| Crystal | Symmetry | Functional | Result |
|---|---|---|---|
| InMg6Pd | No. 123 | r2SCAN | ε″ (interband, 3 eV) 6.4; ε″ (interband, 5 eV) 1.9 |
| CaLa2NSb | No. 123 | r2SCAN+rVV10 | ε″ (interband, 3 eV) 7.2; ε″ (interband, 5 eV) 8.0 |
| La3Zn4Ge4 | C2/m | r2SCAN | ε″ (interband, 0.5 eV) 40; ε″ (interband, 0.75 eV) 25; ε″ (interband, 1 eV) 23; ε″ (interband, 1.25 eV) 22; ε″ (interband, 1.5 eV) 24; ε″ (interband, 2 eV) 20 |
| Ba3Ag2Zn2Sb4 | P-3m1 | r2SCAN+rVV10 | ε″ (interband, 0.5 eV) 1.3; ε″ (interband, 0.75 eV) 0.96; ε″ (interband, 1 eV) 0.86; ε″ (interband, 1.25 eV) 0.95; ε″ (interband, 1.5 eV) 2.9; ε″ (interband, 2 eV) 19 |
| NbCo2B2 | I4/mmm | r2SCAN | ε″ (interband, 3 eV) 14; ε″ (interband, 5 eV) 12 |
| HfN6Y3Zr2 | No. 12 | r2SCAN | ε″ (interband, 0.5 eV) 22; ε″ (interband, 0.75 eV) 8.1; ε″ (interband, 1 eV) 3.6; ε″ (interband, 1.25 eV) 2.1; ε″ (interband, 1.5 eV) 1.4; ε″ (interband, 2 eV) 0.67 |
| AsLaRh | No. 194 | r2SCAN | ε″ (interband, 0.5 eV) 30; ε″ (interband, 0.75 eV) 32; ε″ (interband, 1 eV) 29; ε″ (interband, 1.25 eV) 17; ε″ (interband, 1.5 eV) 12; ε″ (interband, 2 eV) 11 |
| AgPt2Sr5 | No. 140 | r2SCAN | ε″ (interband, 3 eV) 5.0; ε″ (interband, 5 eV) 3.4 |
| In4Mg2SnZr | No. 139 | r2SCAN | ε″ (interband, 0.5 eV) 74; ε″ (interband, 0.75 eV) 70; ε″ (interband, 1 eV) 67; ε″ (interband, 1.25 eV) 51; ε″ (interband, 1.5 eV) 38; ε″ (interband, 2 eV) 36 |
| Ga2MoNb2 | No. 127 | r2SCAN | ε″ (interband, 0.5 eV) 93; ε″ (interband, 0.75 eV) 53; ε″ (interband, 1 eV) 39; ε″ (interband, 1.25 eV) 31; ε″ (interband, 1.5 eV) 23; ε″ (interband, 2 eV) 25 |
| As4Pd5Sr2 | No. 69 | r2SCAN | ε″ (interband, 3 eV) 7.8; ε″ (interband, 5 eV) 6.9 |
| La2Pt6ZnB | R-3m | r2SCAN | ε″ (interband, 3 eV) 13; ε″ (interband, 5 eV) 9.3 |
| Hf3Al3N | Fd-3m | r2SCAN | ε″ (interband, 3 eV) 15; ε″ (interband, 5 eV) 11 |
| NiSiY2 | No. 38 | r2SCAN | ε″ (interband, 0.5 eV) 40; ε″ (interband, 0.75 eV) 52; ε″ (interband, 1 eV) 35; ε″ (interband, 1.25 eV) 28; ε″ (interband, 1.5 eV) 19; ε″ (interband, 2 eV) 18 |
| LaPd4Y | No. 63 | r2SCAN | ε″ (interband, 0.5 eV) 47; ε″ (interband, 0.75 eV) 44; ε″ (interband, 1 eV) 33; ε″ (interband, 1.25 eV) 20; ε″ (interband, 1.5 eV) 14; ε″ (interband, 2 eV) 15 |
| AgAlZn | No. 156 | r2SCAN | ε″ (interband, 0.5 eV) 70; ε″ (interband, 0.75 eV) 97; ε″ (interband, 1 eV) 63; ε″ (interband, 1.25 eV) 37; ε″ (interband, 1.5 eV) 30; ε″ (interband, 2 eV) 20 |